YTaB4 (P6/mmm), (10-13) surface / r²SCAN / WF 3.15 eV